Calculations on a Ga atom (bonded to 4 O at 1.82 to 1.89 Å; 3.3 Å from the defect's centre; 0.5 Å into the amorphous Al2O3 from the interface) at an O vacancy with added 2 H (charge +4; 2.5 Å into the β-Ga2O3 from the interface) in a stack of amorphous Al2O3 on β-Ga2O3(-201) with PBEsol ΔSCF on HSE06 geometries (remark: atoms' shifts narrowly missed their lab check; one small model of the interface; the glass has partly ordered; includes a wider rearrangement of the stack; atoms move off their sites; the passivant doesn't stay bonded at the defect; includes this model's interface dipole) yield a core-level Ga 2p binding-energy shift (relative to the mean line inside the β-Ga2O3 without the defect) of 1.29 eV, an initial-state part of the Ga 2p shift (relative to the mean line inside the β-Ga2O3 without the defect) of 1.35 eV and a final-state (screening) part of the Ga 2p shift (relative to the mean line inside the β-Ga2O3 without the defect) of -0.06 eV.

Calculations on layered hexagonal (held flat) AlN with Zn on 16.7% of the cation sites and Ti on 16.7% of the cation sites (clamped to the wurtzite phase's (0001) plane at -1% biaxial strain, one quasi-random Al32Zn8Ti8N48 cell) with r2SCAN+rVV10 yield an effective coordination number of N of 3.4 and a mean bond length of N of 1.831 Å.

Calculations on the H interstitial adjacent to the H interstitial (H<sub>i</sub>–H<sub>i</sub>) in β-Si<sub>3</sub>N<sub>4</sub> (total magnetization (μB): 1 for q = -1, 0 for q = -2, metastable minimum for q = -1) with HISS (remark: one charge is never the lowest (negative U); the pair isn't bound at some charges; such values missed their lab check) yield a vertical emission energy if radiative (electron capture at charge -1) of 1.78 eV, a vertical photoionization energy (electron release from charge -2) of 4.88 eV, a vertical emission energy if radiative (hole capture at charge -2) of 1.75 eV and a vertical photoionization energy (hole release from charge -1) of 4.84 eV.

With harmonic transition-state theory on rev-vdW-DF2, we obtain for the reaction H2* → 2 H* on Si-terminated PtSi(011) (axes b < a < c) precovered with 15.8 Si per nm² (periodic surface cell of 1.58 square nanometres) (remark: this method missed its lab check on clean surfaces' barriers; the surface itself rearranges; the layer rearranges into a lower form than its reference; an adsorbed state may be short-lived; the search may have missed a lower arrangement of the layer) a log10 of the backward rate constant in s⁻¹ (300 °C, per site at unit coverages) of -2.8.

Calculations on substitutional Al on the Si site adjacent to a vacant O site (AlSi–VO) in zircon-type ZrSiO<sub>4</sub> (charge +2, spin 1/2, about C1 symmetry, nucleus: Zr with 8 O at 2.11 to 2.31 Å, 2.18 Å from the atom with the most spin) with r2SCAN on HSE06 geometries (remark: the isotropic part lacks core polarization; in a test radical the isotropic part was over 25% off the all-electron value) yield an axial ⁹¹Zr hyperfine coupling b (A∥ = a + 2b) of -0.82 MHz.

With r2SCAN, we obtain for substitutional Ti on a Si site at the C54 TiSi<sub>2</sub>(001)/N-terminated wurtzite AlN(000-1) coincidence interface (substituting on the most open Si site, one antisite atom per 0.79 nm², matched at 4:9 surface cells, rotated by 0.1°, AlN strained by 2.5% and 1.9%, with a the shortest axis and c the longest) (remark: not checked against measurements; an idealized interface, with no sites tried inside the AlN) a segregation energy from a substitutional site in bulk TiSi2 (negative if bound) of -1.00 eV.

Calculations on cyclo[CH<sub>2</sub>CH<sub>2</sub>CH<sub>2</sub>CH<sub>2</sub>CH<sub>2</sub>] adsorbed on Si/Ti-terminated C54-TiSi<sub>2</sub>(131) (axes a < b < c) with rev-vdW-DF2 yield a zero-point energy change on adsorption of 0 eV, a net Bader charge on the adsorbate of -0.06 e, a work function change on adsorption (one adsorbate per 1.11 nm²) of -0.62 eV and a highest harmonic wavenumber of the adsorbate of 3005 cm-1.

With DD-r2SCAN, we obtain for N on O's site next to P on Si's site in HfSiO4 (I41/amd) (in its lowest form at each charge) (remark: not checked against measurements) a relaxation volume (charge 0) of -0.6 Å³, a slope of the formation energy with tensile biaxial strain in the (001) plane (charge 0) of -20 meV/%, a slope of the formation energy with tensile strain under uniaxial stress along [100] (charge 0, minimum over orientations) of -11 meV/% and a slope of the formation energy with tensile strain under uniaxial stress along [100] (charge 0, maximum over orientations) of -7 meV/%.